α-cristobalite germanium dioxide [P4_12_12], P_O center, substitution level 1/16 / AM05 / computed gap between filled and empty levels: 1.022 eV
Sn3PtS3Se5 [P3m1], Sb_Sn center (site 2 of 3), substitution level 1/9 / rVV10 / computed gap between filled and empty levels: 0.000 eV
In6GaP3As4 [R3m], Ge substituting for In (site 3 of 6), 16.7% Ge / vdW-DF3-opt2 / computed gap between filled and empty levels: 0.000 eV
In6P2As3Sb [P1], As_In^{×} center (site 6 of 6), 24 atoms per supercell / WC / computed gap between filled and empty levels: 0.000 eV